Crystal, Space group, System, Theory, Remark, Result
GaInO3, "P6_3/mmc, #194", "neutral fluorine interstitial defect (F(i)), 30-site supercell, all Δμ = 0 relative to the elemental phases", SevenNet-0 (machine-learned potential), -, formation energy -0.33 eV
Hg2GeO4, "Fddd, #70", "neutral oxygen self-interstitial (O(i)), 28-site supercell, all Δμ = 0 relative to the elemental phases", MACE-MPA-0+D3(BJ) (machine-learned potential), -, formation energy 1.43 eV
Si3Ge3N8, Pm, "neutral N vacancy (site 7 of 8), 28-atom cell, from the pure elements", DFT (PBEsol), doubtful: it includes the strain energy of another functional's geometry, formation energy 2.83 eV
Ga3AlN2P2, "P3m1, #156", -, PET-OMAD-S (machine-learned potential), -, shear modulus (Hill average) 52.74 GPa; Young's modulus (Hill average) 136.3 GPa; elastic constant C11 169.4 GPa; elastic constant C12 72.79 GPa; elastic constant C13 64.83 GPa; elastic constant C33 250.6 GPa
Pt2SiGe, Pmc21, -, rev-vdW-DF2, doubtful: it includes the strain energy of another functional's geometry, formation energy -0.49 eV/atom
In3AlGa4O12, "R3, #146", -, DFT (PBE), -, density 6.362 g/cm³; mean distance to the nearest neighbour 1.977 Å; lattice constant a 5.215 Å; lattice constant c 28.00 Å; mean distance from Al to its 6 nearest neighbours 1.987 Å; mean distance from In to its 6 nearest neighbours 2.204 Å
TiHf3C2N2, "P4mm, #99", "sulfur incorporated on the nitrogen sublattice (S(N)) (next to 2 Hf and 4 Ti), 1/8 substitution", DFT (PBE), -, density of states within about 0.4 eV of the Fermi level 0.217 states/eV per atom
(100)-oriented Ge2Si surface, "Pmn2_1, #31", "d_slab = 5.9 Å, hydrogen termination", DFT-LDA, -, ionization energy 4.78 eV
ScInTa2O8, Cm, -, DFT-LDA, doubtful: it includes the strain energy of another functional's geometry, formation energy -3.00 eV/atom
NiFeMn, "Pmmm, #47", -, MEAM (force field), -, bulk modulus 166 GPa
AlGaO3, "R32, #155", -, r2SCAN meta-GGA, -, formation energy -2.68 eV/atom
AlWNbC, "P6_3mc, #186", "neutral vacancy on the tungsten sublattice (V(W)), 32-site supercell, all Δμ = 0 relative to the elemental phases", DFT (PBEsol), -, formation energy 1.73 eV